We ran PET-MAD-S 1.6 (machine-learned potential) on the magnesium gold antimonide Mg<sub>2</sub>Au<sub>3</sub>Sb (P-3m1) and found that its V/N is 19 Å³ per atom.

We ran PBEsol on MoZr2C3 (P3m1) and found that its compression modulus is 181 GPa.

When intermetallic Cu<sub>2</sub>Co<sub>2</sub>PtNi (P4/mmm) ((001) plane strained biaxially by +1%) is calculated with HSE06, the computed E<sub>gap</sub> is 0.0 eV.

We ran vdW-DF on Cs2Li2SeTe (P4mm) (remark: without LO-TO splitting) and found that its ω<sub>max</sub>(Γ) is 335 cm-1.

We ran r2SCAN on monoclinic Zn2BeSTeSe (C2) (remark: without LO-TO splitting) and found that its ω<sub>max</sub>(Γ) is 502 cm-1.

When Y2CSe (R-3m) is calculated with rev-vdW-DF2, the computed E<sub>gap</sub> is 0.0 eV.

We ran r2SCAN on Fe<sub>6</sub>BSiGe (P-6) and found that its density of states within about 0.4 eV of the Fermi energy is 0.419 states/eV per atom, its spin polarization near E<sub>F</sub> is -60.42 %, its maximum zone-centre phonon frequency ω<sub>max</sub> of the modelled cell is 592.5 cm-1, its maximum site-projected spin moment is 2.512 μ_B and its ΔE<sub>mix</sub> vs. P-62m Fe<sub>6</sub>BGe<sub>2</sub> and P-62m Fe<sub>6</sub>BSi<sub>2</sub> is -2.155 meV/atom.

When MgCdO2 (I-42d) is calculated with PBEsol, the computed smallest valence-to-conduction band gap at the same k-point is 1.149 eV.

We ran PBEsol on intermetallic Ru<sub>2</sub>Co<sub>2</sub>PtNi (P4/mmm) and found that its wavenumber of the lowest-lying optical phonon at the Brillouin zone centre (negative if imaginary) is 103.8 cm-1.

We ran r²SCAN+SOC on Mg<sub>3</sub>SnS<sub>2</sub>Te<sub>2</sub> (P3m1) (P = 6 GPa) and found that its V/N is 26 Å³ per atom.

When the scandium gallium aluminum nitride ScGa<sub>4</sub>AlN<sub>6</sub> (P3m1) is calculated with HSE06, the computed smallest valence-to-conduction band gap at the same k-point is 3.520 eV.

We ran r2SCAN on ordered Ba<sub>0.5</sub>Ca<sub>0.5</sub>S<sub>2</sub> (P2/c) and found that its ΔE<sub>f</sub> is -1.6 eV atom⁻¹.

When the titanium tungsten tantalum silicide TiW<sub>2</sub>TaSi<sub>4</sub> (Pmm2) is calculated with LDA (remark: doubtful), the density of states within about 0.2 eV of the Fermi energy is 0.417 states/eV per atom.

We ran rSCAN on GaTaO<sub>4</sub> (gallium tantalate) (Cmmm) (+1% [100] uniaxial strain) and found that its V/N is 11 Å³ per atom.

When intermetallic Ti<sub>3</sub>Mo<sub>2</sub>Ni (P4/mmm) (lattice fixed to that of Ti<sub>3</sub>Mo<sub>2</sub>Al) is calculated with r2SCAN, the (ρλ)_c is 13.72 10⁻¹⁶ Ω m².

We ran WC on intermetallic Ti<sub>3</sub>Mo (Cmcm) (remark: doubtful: it includes the strain energy of another functional's geometry) and found that its ΔE<sub>f</sub> is -0.1 eV atom⁻¹.